gas-phase ligand exchange Ru(acac)2(CO)2 + BH3 → RuH(acac)(CO)2 + BH2OC(CH3)(CHC(CH3)(O)), acac: acetylacetonate; ωB97M-V//ωB97X-D3(BJ) (remark: not checked against measurements); enthalpy of the singlet transition state for step 2 of 2 relative to the separated reactants at 298 K -57.3 kJ/mol
β-Si3N4 [P63/m], Al on Si's site next to interstitial H, net spin 0 μB at charge 0 and 1 μB at charge -1, in a metastable form at charge -1; DFT-HSE06 (remark: one charge is never the lowest (negative U); such energies were too low in their lab check); vertical photoionization energy for electron emission from charge state -1 1.87 eV; vertical emission energy for radiative capture of a hole by the defect in charge state -1 3.90 eV
bilayer of GaSe-type Ga2SSe (Se-Ga-Ga-S from the bottom) on HfS2 in AbC CbbC stacking, sites lettered from the bottom, anions in capitals, strained to a common lattice; DFT (LDA) (remark: not checked against measurements); energy relative to AbC AccA stacking 59.95 meV per unit cell; distance from the top atomic plane of the lower layer to the bottom atomic plane of the upper layer 3.549 Å; Δφ (electrostatic potential in vacuum, above minus below) -13.2 mV
amorphous In-Ga-Zn-O (In:Ga:Zn = 1:2:1), Zn atom (bonded to 4 O; 2.82 Å from the defect) at an O vacancy holding two H (charge 0; as two H on metals; the missing O was bonded to 2 Ga and 1 Zn; nearest metals Zn at 1.7 Å, Ga at 1.9 Å, Ga at 2.1 Å, Ga at 3.1 Å and Zn at 3.3 Å); DFT-r2SCAN (remark: not checked against measurements; a learned potential made the glass; with the core hole its sign may differ); initial-state contribution to the Zn 1s binding energy shift from the average over Zn atoms in the defect-free film -0.17 eV; Zn 1s binding energy shift in the initial-state approximation, relative to the same atom without the defect 0.16 eV
reaction Si3H8* → SiH3SiH2SiH2* + H* on Si-terminated IrSi(011) (axes b < a < c) precovered with 2.5 CH2CHCH2 per nm², 1.57 nm² cell; harmonic transition-state theory on RPBE//rev-vdW-DF2 (remark: the saddle has no imaginary mode on a rigid slab; the layer rearranges into a higher form than its reference, and a lower one may exist; any barrier to entering the layer is left out; the saddle is mainly another motion than the bond's breaking); log10 of the reactive uptake coefficient at 300 °C, excluding site blocking by the layer -14.9
OH-covered β-Ga2O3(010) (terminal hydroxyl density 5.8 nm⁻², bridging hydroxyl density 5.8 nm⁻²), surface O atom (bonded to Ga, and to Mo of the adsorbate; 1.7 Å below the adsorbate-free surface's top heavy atom) beside intact adsorbed MoF6, coverage 0.73 per nm²; r²SCAN on r²SCAN+rVV10 geometries (remark: at best metastable, as a reacted form is lower; a bond of the surface opens; less sure, as electrons probably drifted into a level that the hole pulls down); Q_Bader of O (final state, incl. core-hole charge) -0.69 e
N_O defect near the interface between amorphous Al2O3 and the amorphous InGaZn4O7 beneath it, 1.0 Å into the amorphous InGaZn4O7 from interface 1, at a site bonded to 1 Al + 2 Ga + 1 Zn; DFT-HSE06 (remark: one site in one model; this method missed its lab check); 14N isotropic hyperfine interaction at the main spin-bearing atom, charge state 0 25.3 MHz
the reactant complex of the gas-phase protolysis WBr5 + CH3CH2OH → W(CH3CH2O)Br4 + HBr, doublet; PW6B95-D3(BJ)//ωB97X-D3(BJ) (remark: not checked against measurements; strong spin-orbit coupling is left out); H(298 K) − ΣH(free reactants, 298 K) -75.7 kJ/mol
vapor-phase ligand metathesis of WOF4 with Al(CH3)2Cl giving WOClF3 and Al(CH3)2F; collision-limit rate theory on PBE0-D3(BJ)//ωB97X-D3(BJ) (remark: not checked against measurements; no saddle was found, and the real rate may be far lower; a second search found a slower path, over a saddle); upper-bound log₁₀[k∞(100 °C)/(cm³ molec⁻¹ s⁻¹)] -9.7; upper-bound log₁₀[k∞(200 °C)/(cm³ molec⁻¹ s⁻¹)] -9.6; upper-bound log₁₀[k∞(300 °C)/(cm³ molec⁻¹ s⁻¹)] -9.6; upper-bound log₁₀[k∞(400 °C)/(cm³ molec⁻¹ s⁻¹)] -9.6
amorphous ternary oxide containing gallium and zinc in a mole ratio of 2 to 1, O atom (bonded to 1 Ga and 2 Zn; 2.76 Å from the defect) at an O vacancy holding two H (charge +2; as one H on metal and a hydroxyl; the missing O was bonded to 2 Ga and 1 Zn; nearest metals Ga at 1.8 Å, Ga at 1.9 Å, Zn at 3.2 Å, Ga at 3.4 Å and Ga at 3.5 Å); HSE06 on r²SCAN geometries (remark: such values missed their lab check; a learned potential made the glass); NQCC C_Q for ¹⁷O -2.38 MHz
distorted cubic TaN(100) without adsorbates, I atom (bonded to 2 Ta of the surface) of reacted HI (split into I (on Ta) and H (on Ta)), coverage 0.65 per nm²; PBEsol ΔSCF on r²SCAN+rVV10 geometries (remark: not checked against measurements; the thin slab distorts; the surface is metastable, as it has a lower form; the slab is probably too thin, so it may be 0.4 eV off; other products may be lower); I 3d5/2 binding energy shift relative to I bonded to H in gas-phase HI (work function of the adsorbate-free surface added) -4.26 eV
hydroxylated (-111) surface of monoclinic ZrO2 with 4.5 bridging OH groups per nm², surface O atom (bonded to 2 Zr, and to Zr of the adsorbate; 0.3 Å below the adsorbate-free surface's top heavy atom; one of 2 alike) beside the adsorbed product of the step O-H* + (O)2Zr(C5H5)(NMe2)* → (O)3Zr(C5H5)* + HNMe2 (earlier: ZrCp(NMe2)3 binds at O-H and loses NMe2 as HNMe2, then the grafted group loses NMe2 as HNMe2 to another O-H), coverage 0.75 per nm²; r²SCAN+rVV10 (remark: the product may have lower forms); shortest O–Zr bond 2.19 Å; largest bonded O–Zr distance 2.22 Å; O–Zr(ads) bond length 1.98 Å